Simulation summary

crystal, system, theory, remark, "initial-state part of the Al 2p3/2 shift (relative to Al bonded to O and 2 C in gaseous AlMe2(OiPr), after adding the adsorbate-free surface's work function) [eV]"
bare TiN(100), "Al atom (bonded to O and 2 C, and to N of the surface) of intact adsorbed AlMe2(OiPr), coverage 0.86 per nm²", r²SCAN ΔSCF on r²SCAN+rVV10 geometries, not checked against measurements, -0.61